First-principles data

| Formula | Symmetry | Functional | ε_inf |
|---|---|---|---|
| Ti4Sm2BaO12 | No. 6 | revPBE | 5.67 |